Simulation summary

Mg₄Zn₃O₇ (space group No. 166), R3̄m ordering, 14% unlike pairs / r2SCAN / lattice parameter along the a axis 2.991 Å / cell length c 51.34 Å / volumetric mass density 5.075 g/cc / ⟨dNN⟩ 2.111 Å
Ta4InGa (space group C2/m) / r2SCAN / lattice parameter along the a axis 9.662 Å / b 3.416 Å / cell length c 7.045 Å / volumetric mass density 13.92 g/cc / ⟨dNN⟩ 2.831 Å / lattice angle β of the conventional cell 111.3 degrees
21H-SiC (space group P3m1), -2% biaxial strain in the (0001) plane / HSE06 / lattice parameter along the a axis 3.012 Å / cell length c 52.99 Å / volumetric mass density 3.358 g/cc / ⟨dNN⟩ 1.854 Å / distance from carbon to the closest atom in its first coordination shell 1.853 Å / first-shell C bond distance (max.) 1.884 Å; vs expt.: unstrained SiC (19H, P3m1): a = 3.08, c = 47.85 Å; unstrained SiC (α (6H), P63mc): density 3.2 g/cm³
MgSiO3 post-perovskite (space group Cmcm), +2.4% uniaxial strain along [100] / HSE06 / lattice parameter along the a axis 2.744 Å / b 9.070 Å / cell length c 6.617 Å / volumetric mass density 4.049 g/cc / ⟨dNN⟩ 1.847 Å / distance from silicon to the closest atom in its first coordination shell 1.777 Å; vs expt.: unstrained MgSiO3 (enstatite, Pbca): density 3.2 g/cm³ (approximate value)